{"compound": "Mo(110) with one threefold-site O atom per two top-layer Mo atoms (2×1 periodicity)", "system": "surface Mo atom (bonded to 2 O and 10 Mo, and to C of the adsorbate; 1.0 Å below the adsorbate-free surface's top heavy atom) beside reacted AlEt3 (split into C4H10Al (on O) and C2H5 (on Mo)), adsorbate coverage of 0.89 per nm²", "method": "r²SCAN+rVV10", "remark": "other products may be lower", "shortest Mo-O bond distance [Å]": 2.04, "length of the longest molybdenum–oxygen bond [Å]": 2.23, "d_min(Mo–Mo) [Å]": 2.56, "largest bonded Mo–Mo distance [Å]": 3.23, "r(Mo_surf–C_ads) [Å]": 2.44}